According to r2SCAN, CsCo20As6 (Cmmm) has a shear modulus of 63 GPa and a Young's modulus of 159 GPa. At the r2SCAN level, Ac2O2S (P-3m1) shows a shear modulus of 48 GPa and a Young's modulus of 122 GPa.